- H-covered Si(001)-2×1, reaction AsH3(g) + H* → AsH2* + H2(g) (exchange with a surface group; the two bonds swap partners) at a surface Si atom, 2.36 nm² cell: transition-state theory on RPBE//r2SCAN+rVV10 (remark: not checked against measurements) lg(r/s⁻¹) per free surface site, gas → TS, 1 Torr, 400 °C -13.5, lg(r/s⁻¹) per free surface site, gas → TS, 1 Torr, 600 °C -9.6, lg(r/s⁻¹) per free surface site, gas → TS, 1 Torr, 800 °C -7.2, lg(r/s⁻¹) per free surface site, gas → TS, 1 Torr, 1000 °C -5.5
- α-cristobalite SiO2(101) with 4.9 single silanols per nm², reaction O-H* + AlMe2Cl → O-AlMeCl* + CH4 (first ligand exchange), 1.63 nm² cell: transition-state theory on ωB97M-V//r2SCAN+rVV10 with a CCSD(T) cluster correction (remark: r2SCAN+rVV10 missed its lab check on barriers) lg(r/s⁻¹) per free surface site, gas → TS, 1 Torr, 400 °C 4.6, log10(k/s⁻¹) from the adsorbed state at 100 °C 3.3, log10(k/s⁻¹) from the adsorbed state at 200 °C 5.4, log10(k/s⁻¹) from the adsorbed state at 300 °C 6.8, log10(k/s⁻¹) from the adsorbed state at 400 °C 7.8